DFT results

## SrCaMgP2 [Cmc21]
OFR2 results
electron effective mass m*: 0.36 m0

## CoV3Hf2 [R-3m], neutral hafnium-site vacancy, supercell of 24 atoms
PBEsol results
density of states within about 0.4 eV of the Fermi energy: 1.269 states/eV per atom

## zincblende silicon carbide, manganese on the silicon site, 1 of 16 replaced
r2SCAN results
cell parameter a: 4.368 Å
mean distance between the dopant and its 4 nearest neighbours: 1.964 Å
relative change in mean atomic volume: 0.814 %

## magnesium germanium phosphide [I-42d], hafnium on the magnesium site, 1 of 8 replaced
LDA results
remark: doubtful
net μ_spin per cell: 0.000 Bohr magnetons
largest local spin magnetic moment μ_spin: 0.000 Bohr magnetons

## VTi (001) surface [P4/nmm], 19.3 Å thick layer
r2SCAN results
density of states within about 0.2 eV of the Fermi energy: 1.536 states/eV per atom

## Ga2Pt9Nb [P4/mmm]
r²SCAN+SOC results
density of states within about 0.4 eV of the Fermi energy: 0.428 states/eV per atom

## Ga8PAs7 [Fmm2], neutral P-on-As antisite (site 1 of 3), 32-atom cell, from the pure elements
rSCAN results
remark: doubtful: it includes the strain energy of another functional's geometry
energy of formation: -0.1 eV

## cubic perovskite NbBaO3, lanthanum on the niobium site, 1 of 7 replaced
r2SCAN results
cell parameter a: 4.169 Å
mean distance between the dopant and its 6 nearest neighbours: 2.307 Å
relative change in mean atomic volume: 5.175 %